Q: What does HSE06 (relaxed in HSE06) give for H interstitial in amorphous Sn-Zn-O (Sn:Zn = 1:1) (remark: a learned potential made the glass; not checked against measurements; leaves out levels buried in the valence band; some of its traps are shallow in r2SCAN, and may ionise in a larger cell)?
A: The σ across sites of the filled Kohn–Sham defect level (charge -1), hydroxyl with a trapped electron pair is 0.37 eV.

Q: What does r2SCAN give for MgAl2O4 (Fd-3m) (spinel structure, uniaxial tension along [111], other stresses relaxed)?
A: The minimum eigenvalue of the acoustic tensor at 17.5% tensile strain is 10.3 GPa.

Task: estimate the r2SCAN on HSE06 geometries result for a nickel atom occupying a zirconium lattice site (Ni_Zr) in monoclinic ZrO2 (P21/c) (charge -1, spin 1/2, about C1 symmetry, nucleus: Ni with 6 O at 1.86 to 2.19 Å, part of the defect and with the most spin).
Answer: Voronoi spin population of the atom 0.958 electrons

Q: What does LAK with a full core hole on r2SCAN geometries give for an O atom (neighbours Ga at 1.88 Å (which has 4 O), Ga at 1.98 Å (5 O), Ga at 2.18 Å (5 O)) in amorphous In-Ga oxide (In:Ga = 1:5) (defect-free, quenched sample 4, 1 eV broadening, energy scale calibrated to ZnO's measured peak) (remark: such values missed their lab check; a learned potential made the glass)?
A: The O K-edge onset energy (σ = 0.25 Mb) is 532.01 eV, the centroid energy of the O K-edge absorption spectrum between 528 and 548 eV is 538.23 eV, the E_peak (O K-edge XAS, peak 1 of 3) is 534.1 eV, the position of the 2nd of 3 oxygen K-edge absorption peaks is 535.4 eV and the oxygen K-edge NEXAFS peak position (3rd peak out of 3) is 539.9 eV.

Task: estimate the PBEsol (partly with r2SCAN force constants) + T-matrix and Boltzmann transport result for the magnesium interstitial (Mg_i) in C (Fd-3m) (defect charge -2, concentration 1e20 cm⁻³, carrier-phonon scattering not included) (remark: the same calculation in r2SCAN missed its lab check on dopants that give free carriers; from a small supercell, whose images affect the defect strongly).
Answer: κL (300 K, boundary MFP 20 nm) 53.9 W/mK, κL (300 K, boundary MFP 100 nm) 116 W/mK and κL (300 K, boundary MFP 1000 nm) 194 W/mK

Q: What does rev-vdW-DF2 give for an ordered monolayer of the amine C18H39N (R-NH2 → RNH2*, R = octadecyl) on bare tetragonal SrTiO3(001), SrO-ended (grafting density 4.95 molecules/nm², 3 per simulation cell) (remark: this kind of calculation missed its lab check)?
A: The film thickness from the topmost atom of the uncoated substrate to the topmost atom of the monolayer, ignoring hydrogen is 21.6 Å.

Task: estimate the PBE0-D3(BJ) on r2SCAN+rVV10 geometries result for one He atom in Y2O3 in the amorphous state (at one cell's bottleneck, in a ring of 3 Y and 3 O atoms, centred 1.77 Å from the nearest atom of the undisturbed glass, closest contact He to O 2.06 Å) (remark: not checked against measurements; a learned potential made the glass; bonds of the glass change; counted from a lower form of the glass).
Answer: bottleneck energy of the easiest permeation path through the glass, relative to the permeant in vacuum 1.57 eV and percolation barrier for diffusion through the glass, measured from the deepest site 1.37 eV

Q: What does ωB97M-V/SMD//B3LYP-D4 give for the aqueous cleavage of the Ga-N bond of GaCl2(H2O)-NHGa(OH)2(H2O) (a cluster model of GaN) by HF with H3O⁺ (3 further explicit waters, etchant at 1 mol/L, its parts already together, a path on which the metal first binds the new group) (remark: this method missed its lab check; the metal has fewer neighbors than in many solids, so may react far more easily than its film; the metal may hold too few waters; ωB97M-V's barriers on metals are below measured ones; forms with a further bridge, which can be much lower, were left out)?
A: The gas-phase electronic contribution to the activation free energy at 25 °C is 116.4 kJ/mol, the solvation contribution to the Gibbs free energy of activation (implicit solvent, 25 °C) is -53.0 kJ/mol, the ZPE correction to the activation free energy at 25 °C is -3.9 kJ/mol, the thermal enthalpy term ΔH‡_therm of the Gibbs energy of activation at 25 °C is -3.0 kJ/mol and the entropic contribution (−TΔS‡) to the Gibbs free energy of activation at 25 °C is 7.2 kJ/mol.

Task: estimate the binary-encounter-Bethe (BEB) theory on G0W0 levels//ωB97X-D3(BJ) result for gaseous ScH(tBu)2 (name: bis(tert-butyl)hydridoscandium) (remark: not checked against measurements).
Answer: total ionization cross section at an incident electron energy of 8 eV 0.150 Å², total ionization cross section at an incident electron energy of 10 eV 1.25 Å², total ionization cross section at an incident electron energy of 12 eV 2.55 Å², total ionization cross section at an incident electron energy of 15 eV 5.65 Å², total ionization cross section at an incident electron energy of 20 eV 12.3 Å² and total ionization cross section at an incident electron energy of 30 eV 21.4 Å²

Q: What does ωB97X-D3(BJ) give for the transition state of the gas-phase oxidative addition Ru(acac)2(CO) + N2H4 → Ru(acac)2(NH2)2(CO) (singlet path, step 1 of 2; acac: acetylacetonate) (remark: spin-contaminated)?
A: The length of the N-N bond cleaved in the reaction is 1.43 Å, the Mayer bond order of the nitrogen–nitrogen bond that breaks during the reaction is 1.06, the ruthenium–nitrogen distance of the shorter bond formed during the reaction is 2.07 Å, the bond order from Mayer analysis of the shorter Ru–N bond formed on going from reactants to products is 0.53, the Ru···N separation for the longer bond made in the reaction is 2.41 Å and the Mayer bond order of the longer Ru-N bond formed in the reaction is 0.18.

Task: estimate the HSE06 ΔSCF on r2SCAN+rVV10 geometries result for a Ga atom (in Cl3Ga; bonded to 3 Cl, and to Ge of the surface) of reacted GaCl3 (inserted into a surface Ge-Si bond) on Si0.5Ge0.5(100)-(2×1), with one H on each dimer atom (coverage 0.82 per nm²) (remark: its lab check passed, but had no case like this; one random arrangement of the alloy; its calibration, in a metal, may not carry over; other products may be lower).
Answer: Ga 2p3/2 BE (vs. E_vac of the adsorbate-free surface, one-point calibration to experiment) 1122.52 eV

Q: What does harmonic transition-state theory on RPBE//rev-vdW-DF2 give for the elementary step Si3H8* → SiH3SiH2* + SiH3* on CoSi(100) (Co/Si termination) precovered with 3.4 CH2CHCH2 per nm² (1.17 nm² surface supercell) (remark: the barrier may be far too high, as the path may not begin at the reactant's lowest pose; the layer rearranges into a higher form than its reference, and a lower one may exist; a lower path, on which other bonds change too, may exist)?
A: The log10(sr) at 300 °C, with sr the reactive sticking coefficient without blocking by the layer is -31.9.

Task: estimate the r2SCAN+rVV10 result for the band of the antisymmetric N-H stretch of weakly hydrogen-bonded NH2 bonded to Si (5 modes per cell) at the reacting site before the step N-MoF5* + NH3 → N-MoF4(NH2)* + HF (earlier: MoF6 binds at N-H and loses F as HF; one surface proton had also moved) on β-Si3N4(0001) with 6.0 NH2 and 6.0 NH per nm² (1.5 nm² cell) (remark: such values missed their lab check in r2SCAN+rVV10).
Answer: lowest harmonic normal-mode frequency within the band 3587 1/cm and ν̃_harm of the band's highest-wavenumber component 3631 1/cm

Task: estimate the rev-vdW-DF2 result for the band of the bend of OH bonded to two Hf (the highest in wavenumber of 4 such; one mode per cell) at the reacting site after the step O-HfCl3* + H2O → O-HfCl2(OH)* + HCl (earlier: HfCl4 binds at O-H and loses Cl as HCl) on hydroxylated monoclinic HfO2(-111), with 2.3 terminal OH and 2.3 bridging OH per nm² (1.3 nm² cell) (remark: not checked against measurements; the product may have lower forms).
Answer: infrared intensity per cell for polarization perpendicular to the surface 53 km/mol

Q: What does r2SCAN give for an In atom (bonded to 5 O; 3.25 Å from the defect) at an O vacancy holding one H (charge -1; as H on metal; the missing O was bonded to 3 In and 1 Zn; nearest metals In at 2.1 Å, In at 2.1 Å, Zn at 2.2 Å, In at 2.6 Å and Zn at 3.7 Å) in amorphous multicomponent oxide with In, Ga and Zn cations in a mole ratio of 10:1:1 (remark: not checked against measurements; a learned potential made the glass; it may ionize in a larger cell; metals trap two of the electrons, and in HSE06 such forms are almost never as stable as charge +1; without the cell's charged background, about 0.2 eV higher per unit of positive charge; with the core hole its sign may differ)?
A: The In 1s binding energy shift in the initial-state approximation, relative to the In mean in the pristine film is 0.20 eV and the initial-state ΔBE(In 1s) vs. the same atom without the defect is 0.27 eV.

Task: estimate the r2SCAN result for an H atom (neighbours Ga at 1.61 Å (which has 4 O), Ga at 2.03 Å (3 O); nearest O at 2.47 and 2.53 Å; H at 2.19 Å) at an O vacancy holding two H (charge 0; as two H on metals; the missing O was bonded to 2 Ga and 1 Zn; nearest metals Ga at 1.8 Å, Ga at 1.9 Å, Zn at 2.4 Å, Zn at 2.6 Å and Ga at 3.4 Å) in amorphous Ga-Zn-O with Ga:Zn = 1:1 (remark: such values missed their lab check, which had only other elements; a learned potential made the glass; includes a lasting rearrangement of the glass).
Answer: ²H NMR quadrupolar coupling parameter C_Q 0.080 MHz and EFG tensor asymmetry 0.15

Q: What does r2SCAN give for ZrAl3 (I4/mmm) (D0₂₃ type, tensile loading in the [001] direction under uniaxial stress) (remark: past the first instability in r2SCAN)?
A: The minimum eigenvalue of the acoustic tensor at 15% tensile strain is 33.6 GPa.

Task: estimate the rev-vdW-DF2 result for the reaction Mo(HCl)(NH)* → Mo(NH)* + HCl* on Mo/N-terminated β-Mo2N(001) (remark: this method missed its lab check).
Answer: activation energy from the adsorbed reactant 0.35 eV

Q: What does HISS give for an As vacancy near the interface of Al2O3 on As-terminated In0.5Ga0.5As(001) (6.8 Å deep in In0.5Ga0.5As, measured from interface 1 (upper As-terminated (001) face of In0.5Ga0.5As against Al2O3), 2 Ga + 2 In neighbours) (remark: one site in one model; the defect moves or rebonds away from this site; includes a wider rearrangement of the stack; not converged with the cell's size; the same calculation in HSE06 missed its lab check)?
A: The U_eff (q = -2) is -0.43 eV.

Task: estimate the r2SCAN+rVV10 result for Sb in place of Si at the coincidence-lattice heterointerface of C54 TiSi2(001) and a graphene bilayer (substituting for Si 1.7 Å from the interface plane, one solute atom per 0.59 nm², matched at 1:4 surface cells, rotated by 0.1°, graphene strained by -2.8% and -3.4%, with a the shortest axis and c the longest) (remark: not checked against measurements; an idealized interface, with no sites tried inside the graphene).
Answer: energy of the segregated solute minus that of the solute on a substitutional site in bulk TiSi2 -1.01 eV

Q: What does LAK on r2SCAN geometries give for an O atom (bonded to 2 In and 2 Zn; 3.25 Å from the defect) at interstitial H (charge +1; as a hydroxyl; nearest metals Zn at 2.3 Å, In at 2.5 Å, In at 2.6 Å, In at 2.8 Å and In at 2.9 Å) in amorphous In-Zn-O with In:Zn = 1:2 (remark: such values missed their lab check; a learned potential made the glass)?
A: The ¹⁷O QCC (C_Q) is 0.83 MHz.

Q: What does ωB97X-D3(BJ) give for gaseous CrO2(SiClF2)Cl (remark: a species has a lower, rearranged form)?
A: The electric dipole moment is 1.21 D.

Task: estimate the HSE06 result for oxygen interstitial near the heterointerface of an amorphous HfO2 film on amorphous Al2O3 (at a depth of 3.1 Å in amorphous HfO2 from interface 1, bonded to 2 Hf + 1 O for q = +2 and to 3 Hf for q = -2) (remark: one site in one model; this method missed its lab check).
Answer: one third of the trace of the 17O hyperfine tensor A, atom with the most spin, charge state +1 -51.1 MHz

Task: estimate the r2SCAN result for an O vacancy with 2 H atoms added near the interface of a HfO2/SiO2 gate stack on Si0.75Ge0.25(001) strained to Si (in amorphous SiO2, 1.3 Å from interface 1, where SiO2 meets the top (001) surface of Si0.75Ge0.25) (remark: one site in one model; this method missed its lab check).
Answer: silicon-hydrogen bond length, charge state 0 1.476 Å, silicon–hydrogen harmonic stretching wavenumber, charge state 0 2240 1/cm, anharmonic ν(Si-H), q = 0 2171 1/cm, Si-D stretch frequency in the harmonic approximation, charge state 0 1612 1/cm and anharmonic Si–D stretching-mode wavenumber (q = 0) 1576 1/cm